First-principles data

Task: estimate the HSE06 hybrid DFT result for the hydrogen–oxygen complex (Hᵢ–Oᵢ) in zinc-blende SiGe (space group F-43m) (an ordered alloy, charge 0, spin 1/2, about Cs symmetry, nucleus: Ge with 3 Si at 2.38 to 2.39 Å and 1 O at 2.60 Å, with the most spin) (remark: this charge is never the stable one; the isotropic part lacks core polarization).
Answer: principal ⁷³Ge hyperfine value (smallest in size) -97.7 MHz, principal ⁷³Ge hyperfine value (middle in size) -98.9 MHz and principal ⁷³Ge hyperfine value (largest in size) -168 MHz

Task: estimate the HSE06 hybrid DFT result for a vacancy of Ge next to a vacancy of O in rutile GeO2 (space group P42/mnm) (charge -1, spin 1/2, about Cs symmetry, nucleus: Ge with 6 O at 1.75 to 1.99 Å, 4.3 Å from the atom with the most spin) (remark: the isotropic part lacks core polarization).
Answer: principal ⁷³Ge hyperfine value (smallest in size) 1.31 MHz, principal ⁷³Ge hyperfine value (middle in size) 1.31 MHz and principal ⁷³Ge hyperfine value (largest in size) 1.34 MHz

Q: What does HSE06 hybrid DFT give for the vacancy–oxygen complex (V_Ge–Oᵢ) in Ge (at the measured lattice, charge -1, spin 1/2, about Cs symmetry, nucleus: Ge with 3 Ge at 2.46 to 2.55 Å, 3.19 Å from the atom with the most spin) (remark: probably depends on the cell's size; sensitive to the k-mesh; the isotropic part lacks core polarization)?
A: The principal ⁷³Ge hyperfine value (smallest in size) is -242 MHz, the principal ⁷³Ge hyperfine value (middle in size) is -244 MHz and the principal ⁷³Ge hyperfine value (largest in size) is -262 MHz.